Compound  Symmetry  System  Functional  Remark  A_iso(¹⁷⁷Hf) [MHz]  Axial part (A∥ − A_iso)/2 of the ¹⁷⁷Hf hyperfine tensor [MHz]
monoclinic HfO2  P21/c, No. 14  N-N pair (N(O)–N(O)), charge +1, spin 1/2, on the O site with 3 Hf at a mean 2.08 Å and the O site with 3 Hf at a mean 2.08 Å, about C1 symmetry, nucleus: Hf with 5 O at 2.09 to 2.17 Å and 2 N at 2.10 to 2.19 Å, 2.1 Å from the atom with the most spin  hybrid DFT (HSE06)  the isotropic part lacks core polarization  -10.4  1.58